DFT results

When MgZnCl4 in P-4m2 (+2% uniaxial strain along [110], other dimensions held) is calculated with LDA, the mean electron effective mass is 0.41 electron masses.
When cubic ruthenium aluminide (RuAl) in No. 198 is calculated with PET-MAD-S 1.6 (machine-learned potential) (remark: without LO-TO splitting), the highest zone-center phonon frequency is 399 cm⁻¹.